* monoclinic ThTlTe2Br(010) surface (P21/m, #11), 6.7 Å thick film: r2SCAN surface energy 0.39 J/m²
* cubic Cu7BiO12 (Im-3, #204), neutral Bi-on-Cu antisite (4-fold site), pure-element reservoirs, 40-atom supercell: HSE06 (remark: doubtful: it includes the strain energy of another functional's geometry) defect formation energy -1.12 eV
* rhombohedral Fr5AgSb2 (R-3m, #166), Sn atom occupying a Sb lattice site, 1 of 8 replaced: mTASK net spin moment of the cell 1 μB, largest spin moment on one atom 0.265 μB
* tetragonal UNCl (P4/nmm, #129), C atom occupying a N lattice site, 1 of 8 replaced: OFR2 (remark: doubtful) density of states within about 0.4 eV of the Fermi level 0.970 states/eV per atom, spin polarisation near the Fermi level 96.22 %
* trigonal Ti2SnO6(10-11) surface (P-31m, #162), 12.4 Å thick film: LDA calculated band gap 2.26 eV
* tetragonal Sc2Pt10SiGe (I4/mmm, #139): PBEsol bulk modulus 224 GPa
* tetragonal Cu2CdGeSe4, Na atom occupying a Ge lattice site, 1 of 4 replaced: N12 substitution energy 1.30 eV
* tetragonal Sc5ZrRh4 (P4/mmm, #123), Ti atom occupying a Sc lattice site (site 1 of 3), 1 of 20 replaced: r2SCAN lattice constant a 3.212 Å, lattice constant c 17.32 Å, mean distance from the doped site to its 8 nearest neighbours 2.714 Å, change in volume per atom -0.469 %
* A15 Cr3Ir, Nb atom occupying a Cr lattice site, 1 of 24 replaced: PBEsol substitution energy 0.02 eV
* tetragonal Ba3Pd4Au4 (I-42m, #121): PBEsol (remark: doubtful: the average over energy may be far from the value at the Fermi level itself, and can even change the other way) density of states within about 0.4 eV of the Fermi level 0.303 states/eV per atom
* w-BN (P63mc, #186), Sb atom occupying a B lattice site, 1 of 24 replaced: r2SCAN lattice constant a 2.604 Å, lattice constant c 4.305 Å, mean distance from the doped site to its 4 nearest neighbours 2.039 Å, change in volume per atom 6.862 %
* monoclinic Fr5RbH2Cl4 (Cm, #8), near configuration: MS0 (remark: doubtful: it includes the strain energy of another functional's geometry) interaction energy of the pair (negative for attraction) -0.018 eV